Computed values

compound	space group	method	elastic constant C44 [GPa]	Hill-averaged Poisson ratio	longitudinal sound velocity vl (polycrystalline) [km s⁻¹]	polycrystalline transverse sound velocity [km s⁻¹]	Debye temperature derived from elastic moduli [K]
Cs4Ag4Tl4BiSb3	R3m	PET-OMat-S (machine-learned potential)	8.11	0.286	2.176	1.191	117.4